First-principles data

crystal  system  method  remark  result
the gas-phase dissociation ZnF(acac)⁺ → Zn(acac)⁺ + F  acac: acetylacetonato  ωB97M-V//ωB97X-D3(BJ)  not checked against measurements  ΔE_diss(0 K) 3.29 eV
In-Zn-O in the amorphous phase (In:Zn at. ratio 1:1)  O atom (bonded to 2 In and 2 Zn; 3.19 Å from the defect) at an O vacancy holding one H (charge -1; as H on metal; the missing O was bonded to 2 In and 1 Zn; nearest metals In at 1.6 Å, In at 1.8 Å, Zn at 2.3 Å, In at 3.2 Å and In at 3.3 Å)  HSE06 on r2SCAN geometries  such values missed their lab check; a learned potential made the glass; the structure isn't a minimum in HSE06; it may ionize in a larger cell; metals trap two of the electrons, and in HSE06 such forms are almost never as stable as charge +1; the sign means little, as η is near 1  oxygen-17 quadrupolar coupling C_Q 2.06 MHz
O(2×2)/Ru(0001) surface with hcp-site O at 1/4 ML coverage  Cl atom (bonded to Al, and to Ru of the surface) of intact adsorbed AlCl3, adsorbed at a surface density of 0.99 × 10¹⁴ per cm²  PBEsol ΔSCF on r2SCAN+rVV10 geometries  not checked against measurements  ΔEB(Cl 2p3/2) relative to Al-bonded Cl in AlCl3 gas with the surface's pre-adsorption work function added -2.34 eV
a-SiO2 slab with 4.1 surface OH per nm²  inhibitor layer of butyl(dimethylamino)dimethylsilane (bound by SiMe2(nBu)(NMe2) + H* → SiC6H15* + C2H7N), 1.45 nm² surface unit cell  HSE06-D3(BJ)//r2SCAN+rVV10  r2SCAN+rVV10 missed its lab check on layers' densities and losses; one patch of a glass that a learned potential made; the slab has a lower form  incremental reaction energy per molecule from 0 to 0.7 molecules per nm² -1.39 eV; incremental reaction energy per molecule from 0.7 to 1.4 molecules per nm² -1.22 eV; incremental reaction energy per molecule from 1.4 to 2.1 molecules per nm² -1.27 eV; incremental reaction energy per molecule from 2.1 to 2.8 molecules per nm² -0.71 eV
isolated Cr atom on free-standing monolayer h-BN with a tetravacancy (one N and its 3 neighbours removed) whose 6 rim sites are occupied by O  -  HSE06+rVV10 on r2SCAN+rVV10 geometries  not checked against measurements  cross-layer diffusion barrier starting at the landing site 0.55 eV
gas-phase dissociation SiMe2(SiMe3)⁺ → SiMe2⁺ + SiMe3  -  ωB97M-V//ωB97X-D3(BJ)  not checked against measurements  ΔE_diss(0 K) 4.07 eV
gaseous Co(NMe2)  name: (dimethylamido)cobalt  B2GP-PLYP-D3(BJ)//ωB97X-D3(BJ)  not checked against measurements; a ground state's spin is unsure; not a one-electron transition, so may not be a spectrum's first strong band  vertical ionization potential 6.21 eV
Y substituting for Zr paired with an O vacancy at the 180° domain wall on (010) in polar orthorhombic (Pca2₁) ZrO2  Pbca-like DW, reversed tetragonal mode, in-register polar layers, q = +1, pair at nonpolar parent positions (0, 0, 0) and (-0.25, -0.25, -0.25), O site (CN = 3), ADW = 54 Å² per pair  LDA on r2SCAN+rVV10 geometries  not checked against measurements; uncorrected for its images' field, which can attract the wall  binding energy of the defect to the domain wall, positive for attraction -0.011 eV; absolute difference in defect energy between the two domains 0.730 eV